Computed values

Within r²SCAN+rVV10 with HSE06 band edges, the GaN (110) [F4̄3m]/In₄Te₃ (100) [Pnnm] heterojunction, fit 2 is found to have a ΔEv (film relative to the substrate) of -1.90 eV and a ΔEc (film relative to the substrate) of 0.636 eV.